Calculated properties

* Sc2RuNi [P4/mmm], at 10 GPa: SevenNet-0 (machine-learned potential) mean atomic volume 15 Å^3/atom
* BaPdBiO6 [P312]: rev-vdW-DF2 mean atomic volume 16 Å^3/atom
* ZnCd3SeTe3 [Pmm2]: PET-MAD-S 1.6 (machine-learned potential) mean atomic volume 32 Å^3/atom
* ordered HgSe0.5Te0.5 [I-42d]: LDA mean atomic volume 31 Å^3/atom